Computed values

Al7BN8 [Cm], Si on Al's site, an ordered alloy, on the 4b site with 4 N neighbours at a mean 1.88 Å, with the pure elements as reservoirs
functional: rev-vdW-DF2 with HSE06 band edges
remark: a lower state may be missing; not checked against measurements
formation energy with the Fermi level at midgap: 0.16 eV
favoured charge state with the Fermi energy at the middle of the band gap: 1 e

h-BN, substitutional germanium on the boron site, chemical potentials referenced to the elemental phases
functional: rev-vdW-DF2 with HSE06 band edges
remark: not converged with the cell's size; not checked against measurements
formation energy with the Fermi level at midgap: 5.76 eV
favoured charge state with the Fermi energy at the middle of the band gap: 0.00 e

Al₇GaN₈ [No. 8], substitutional sulfur on the nitrogen site, ordered alloy, 4-fold Al-coordinated 4b site, mean host bond length 1.89 Å, pure-element chemical potentials
functional: r²SCAN with HSE06 band edges
remark: a lower state may be missing; not converged with the cell's size; not checked against measurements
formation energy with the Fermi level at midgap: 2.13 eV
favoured charge state with the Fermi energy at the middle of the band gap: 1 e

sinoite (Si₂ON₂), substitutional scandium on the silicon site, chemical potentials referenced to the elemental phases
functional: r²SCAN with HSE06 band edges
remark: not converged with the cell's size; not checked against measurements
formation energy with the Fermi level at midgap: 0.13 eV
favoured charge state with the Fermi energy at the middle of the band gap: -1 e

t-ZrO₂, substitutional phosphorus on the zirconium site, chemical potentials referenced to the elemental phases
functional: rev-vdW-DF2 with HSE06 band edges
remark: not checked against measurements
formation energy with the Fermi level at midgap: 4.87 eV
favoured charge state with the Fermi energy at the middle of the band gap: 1 e

fluorite CaF₂, substitutional vanadium on the calcium site, chemical potentials referenced to the elemental phases
functional: r²SCAN with HSE06 band edges
remark: not checked against measurements
formation energy with the Fermi level at midgap: 3.41 eV
favoured charge state with the Fermi energy at the middle of the band gap: 1 e

tausonite (TiSrO₃), chromium in an interstitial position, chemical potentials referenced to the elemental phases
functional: r²SCAN with HSE06 band edges
remark: a lower state may be missing; not checked against measurements
formation energy with the Fermi level at midgap: 0.55 eV
favoured charge state with the Fermi energy at the middle of the band gap: 4 e

wurtzite BeO, nickel in an interstitial position, chemical potentials referenced to the elemental phases
functional: r²SCAN with HSE06 band edges
remark: a lower state may be missing; not checked against measurements
formation energy with the Fermi level at midgap: 8.53 eV
favoured charge state with the Fermi energy at the middle of the band gap: 1 e

ferroelectric orthorhombic HfO₂, substitutional rhenium on the hafnium site, chemical potentials referenced to the elemental phases
functional: HSE06 hybrid DFT
remark: a hybrid suits this metal reservoir poorly; not checked against measurements
formation energy with the Fermi level at midgap: 7.77 eV
favoured charge state with the Fermi energy at the middle of the band gap: 1 e
ΔEf(q = +3) with the Fermi energy at the VBM: 1.41 eV
ΔEf(q = +2) with the Fermi energy at the VBM: 2.90 eV
ΔEf(q = +1) with the Fermi energy at the VBM: 4.74 eV
ΔEf(q = 0) with the Fermi energy at the VBM: 7.80 eV

zinc-blende InSb [No. 216], substitutional tin on the antimony site, chemical potentials referenced to the elemental phases
functional: rev-vdW-DF2 with HSE06 band edges
remark: an unsure finite-size correction; not checked against measurements
formation energy with the Fermi level at midgap: 0.74 eV
favoured charge state with the Fermi energy at the middle of the band gap: -1 e

cubic Sc2O3 [Ia-3], interstitial B, with the pure elements as reservoirs
functional: rev-vdW-DF2 with HSE06 band edges
remark: a lower state may be missing; not checked against measurements
formation energy with the Fermi level at midgap: 0.36 eV
favoured charge state with the Fermi energy at the middle of the band gap: 3 e

Al₇ScN₈ [No. 8], substitutional nickel on the aluminum site, atomically ordered alloy, substitution at the 2a Wyckoff site, 4 neighbouring N atoms, average site–N distance 1.91 Å, atoms exchanged with the pure elements
functional: rev-vdW-DF2 with HSE06 band edges
remark: not checked against measurements
formation energy with the Fermi level at midgap: 5.08 eV
favoured charge state with the Fermi energy at the middle of the band gap: -1 e

zinc-blende CdS, substitutional phosphorus on the sulfur site, chemical potentials referenced to the elemental phases
functional: r²SCAN with HSE06 band edges
remark: not checked against measurements
formation energy with the Fermi level at midgap: 2.50 eV
favoured charge state with the Fermi energy at the middle of the band gap: -1 e

ZnTe [F-43m], Li on Zn's site, with the pure elements as reservoirs
functional: rev-vdW-DF2 with HSE06 band edges
remark: not checked against measurements
formation energy with the Fermi level at midgap: -0.85 eV
favoured charge state with the Fermi energy at the middle of the band gap: -1 e

beta-MoSi₂, hydrogen in an interstitial position, chemical potentials referenced to the elemental phases
functional: r²SCAN with HSE06 band edges
remark: an unsure finite-size correction; not checked against measurements
formation energy with the Fermi level at midgap: 1.85 eV
favoured charge state with the Fermi energy at the middle of the band gap: 1 e

3R-MoS₂ [No. 160], hydrogen in an interstitial position, chemical potentials referenced to the elemental phases
functional: HSE06 hybrid DFT
remark: a lower state may be missing; not checked against measurements
formation energy with the Fermi level at midgap: 1.36 eV
favoured charge state with the Fermi energy at the middle of the band gap: 1 e
ΔEf(q = +1) with the Fermi energy at the VBM: 0.69 eV
ΔEf(q = 0) with the Fermi energy at the VBM: 1.62 eV
ΔEf(q = -1) with the Fermi energy at the VBM: 2.74 eV